Calculated properties

When interstitial B at the Lomer edge dislocation in Si (Fd-3m) (Burgers vector 1/2⟨110⟩, line along ⟨110⟩, glide plane (001), core structure: 5/7 ring, one defect per 15.4 Å of line) is calculated with HSE06 on r2SCAN geometries (remark: the same calculation in r2SCAN missed its lab check; the crystal between the cell's cores is strongly sheared), the defect–dislocation binding energy at EF = EV + 0.23 eV, positive for attraction is 1.12 eV and the defect–dislocation binding energy at EF = EV + 0.93 eV, positive for attraction is 2.29 eV.